We ran r2SCAN on Ba4TiRu3O12 (R-3m) and found that its dNN(Ti–O) is 1.98 Å, its dNN(Ru–O) is 1.99 Å and its dNN(Ba–O) is 2.82 Å.
We ran r2SCAN on Sr₃In₂O₆ (No. 139) and found that its dNN(In–O) is 2.07 Å and its dNN(Sr–O) is 2.36 Å.
When Li8GeO6 (P63cm) is calculated with r2SCAN, the dNN(Ge–O) is 1.75 Å and the dNN(Li–O) is 1.92 Å.
When Nb₂Se (No. 12) is calculated with r2SCAN, the dNN(Nb–Se) is 2.63 Å.
We ran r2SCAN on SnNb₃(PO₄)₆ (No. 146) and found that its dNN(P–O) is 1.51 Å, its dNN(Nb–O) is 1.95 Å and its dNN(Sn–O) is 2.02 Å.
When copper tungsten sulfide (No. 111) is calculated with r²SCAN+rVV10, the dNN(W–S) is 2.23 Å and the dNN(Cu–S) is 2.30 Å.
When TlH₅P₂O₈ (No. 15) is calculated with r2SCAN, the dNN(H–O) is 1.00 Å, the dNN(P–O) is 1.51 Å and the dNN(Tl–O) is 2.88 Å.
We ran r2SCAN on CBTS (No. 152) and found that its dNN(Cu–S) is 2.31 Å, its dNN(Sn–S) is 2.43 Å and its dNN(Ba–S) is 3.21 Å.